Calculated properties

triclinic cesium rubidium gallium fluoride CsRb2GaF6 (space group P-1, #2)
functional: MS0
remark: doubtful: it includes the strain energy of another functional's geometry
energy of mixing from Rb3GaF6 and Cs3GaF6 in the P-1 structure: 18.63 meV/atom